Computed values

SevenNet-l3i5 (machine-learned potential) run on SnPb₃Te₄ [Pm3̄m, #221] finished: elastic Debye temperature = 173.2 K
PBE+D3(BJ) run on InAlSe2 [Cm] (remark: doubtful) finished: lattice constant c = 13.64 Å
PBEsol run on Sc3InAlN5 [I4mm], (110) surface, 4.4 Å film finished: mean distance to the nearest neighbour = 2.083 Å, distance between the film's outermost nuclei = 2.350 Å, shortest distance between two atoms = 1.944 Å
PET-MAD-S 1.6 (machine-learned potential) run on RuVO₄ [Cmmm, #65], (010) surface plane, 6.6 Å film finished: surface energy = 0.62 J/m²